Simulation summary

crystal, space group, case, theory, remark, unpaired electron number in the q = 0 state, unpaired electron number in the q = -1 state
Y₂(CN₂)₃ (yttrium carbodiimide), C2/m, Mg replacing Y (MgY), r2SCAN with HSE06 band edges, further charges may be stable, 1, 0.00